Computed values

r²SCAN+rVV10 predicts that Zn at the Ge position (ZnGe) in ordered GeSe0.75S0.25 (No. 2) (ordered alloy, host site 2i (neighbors: 1 × S, 2 × Se, ⟨d⟩ = 2.53 Å)) has a net atomic charge of Zn from Bader analysis, defect charge state 0 of 0.82 e and a net atomic charge of Zn from Bader analysis, defect charge state -2 of 0.50 e.

DFT (r2SCAN) predicts that Zn at the Dy position (ZnDy) in bixbyite Dy2O3 (substitutional site 8a, coordination number 6 with O ligands, mean bond length at the site 2.28 Å) (remark: this charge state isn't settled) has a net atomic charge of Zn from Bader analysis, defect charge state +1 of 1.44 e, a net atomic charge of Zn from Bader analysis, defect charge state -1 of 1.34 e and a net atomic charge of Zn from Bader analysis, defect charge state -3 of 0.14 e.